| compound | system | theory | remark | log k (base 10, k in s⁻¹) for the surface reaction from the adsorbed state at 250 °C |
|---|---|---|---|---|
| a-SiO₂ in the dried state (surface concentration of free OH: 1.4/nm²) with Si sites that are strained and exposed | reaction SiCl4 → SiCl3* + Cl*, 1.45 nm² cell, gas at 10 Pa | transition-state theory on HSE06-D3(BJ)//r2SCAN+rVV10 | r2SCAN+rVV10 missed its lab check on sticking probabilities; one patch of a glass that a learned potential made; the slab has a lower form; with estimated vibrations | 1.9 |